{"formula": "monoclinic HfO2", "sg": "P21/c", "case": "C on O's site next to Ca on Hf's site, charge 0, spin 1, on the O site with 3 Hf at a mean 2.08 Å, about C1 symmetry, nucleus: Hf with 6 O at 2.02 to 2.28 Å and 1 C at 2.51 Å, 2.51 Å from the atom with the most spin", "xc": "r²SCAN on HSE06 geometries", "remark": "the isotropic part lacks core polarization", "isotropic ¹⁷⁷Hf hyperfine coupling a [MHz]": 41.8, "axial ¹⁷⁷Hf hyperfine coupling b (A∥ = a + 2b) [MHz]": 4.22}